First-principles data

## hydroxylated α-cristobalite SiO2(101) (single silanols, 4.9 OH/nm²), band of the antisymmetric C-H stretch of CH3 bonded to N (the higher in wavenumber of 2 such; 2 modes per cell) at the reacting site after the step O-Mo(NMe2)3* → O-MoH(NMe2)2* + MeN=CH2 (earlier: Mo(NMe2)4 binds at O-H and loses NMe2 as HNMe2), cell area 1.6 nm²
DFT-PBEsol results
remark: the product may have lower forms
⟨d⟩ of the stretching bonds: 1.100 Å